| crystal | system | method | remark | +1/0 CTL referenced to the 4H-SiC VBM [eV] |
|---|---|---|---|---|
| interstitial O atom close to the interface between SiO2 and 4H-SiC(11-20) | 0.8 Å into the amorphous SiO2 from interface 1, bonded to 2 Si at charge +1, bonded to 2 Si at charge -2 | HISS | one site in one model; the defect moves or rebonds away from this site; a charge may be bound only by the small cell; the same calculation in HSE06 missed its lab check | 0.50 |